[PBEsol] ordered Sn0.5Si2.5Ge2C (space group Cm, #8) (remark: doubtful: it includes the strain energy of another functional's geometry): formation energy = 0.23 eV/atom
[vdW-DF2] HfZrTiN3 (space group P3m1) (remark: doubtful: it includes the strain energy of another functional's geometry): formation energy = -1.80 eV/atom
[PBEsol] PdSeO4 (palladium selenate) (space group C2/c, #15) (remark: doubtful): formation energy = -0.55 eV/atom
[rev-vdW-DF2] Cd2TeSe (space group P4mm): formation energy = -0.35 eV/atom